DFT results

HfO2(001) (monoclinic, clean surface), N atom (in C3H10NSi; bonded to H and Si, and to 2 Hf of the surface) of reacted SiMe3(NHSiMe3) (split into C3H10NSi (on Hf) and C3H9Si (on O)), adsorbate coverage of 0.95 per nm² | HSE06 ΔSCF on r2SCAN+rVV10 geometries (remark: its lab check passed, but had no case like this; the surface is metastable, as it has a lower form; other products may be lower) | N 1s binding energy (referenced to the vacuum level of the adsorbate-free surface, calibrated to one measured line): 402.81 eV
bare β-Si3N4(0001), surface N atom (bonded to 2 Si, and to B of the adsorbate; 0.2 Å below the adsorbate-free surface's top heavy atom) beside reacted BF3 (split into BF2 (on N and Si) and F (on Si)), coverage 0.67 per nm² | PBEsol ΔSCF on r2SCAN+rVV10 geometries (remark: its lab check passed, but had no case like this; the surface is metastable, as it has a lower form; other products may be lower) | N 1s binding energy (referenced to the vacuum level of the adsorbate-free surface, calibrated to one measured line): 404.43 eV | nitrogen 1s core-electron binding energy shift (ΔCEBE) from the same level in the substrate: 1.62 eV
bare (100) face of TiN, N atom (bonded to 2 C and Si, and to Ti of the surface) of intact adsorbed SiH3(NMe2), adsorbate coverage of 0.86 per nm² | RPBE ΔSCF on r2SCAN+rVV10 geometries (remark: its lab check passed, but had no case like this; the hole is probably overscreened in this small cell) | N 1s core-level binding energy (CLBE, Fermi-level reference, aligned to one measured peak): 399.76 eV | nitrogen 1s core-electron binding energy shift (ΔCEBE) from the same level in the substrate: 2.55 eV
bare (10-10) face of AlN, N atom (in H3N2; bonded to 2 H and N, and to Al of the surface; donating an H bond to N) of the adsorbed product of the step N2H4 → NHNH2* + H* (N2H4 dissociates at a bond to H), adsorbate coverage of 1.08 per nm² | HSE06 ΔSCF on r2SCAN+rVV10 geometries (remark: its lab check passed, but had no case like this; the product may have lower forms) | N 1s binding energy (referenced to the vacuum level of the adsorbate-free surface, calibrated to one measured line): 405.75 eV | nitrogen 1s core-electron binding energy shift (ΔCEBE) from the same level in the substrate: 4.63 eV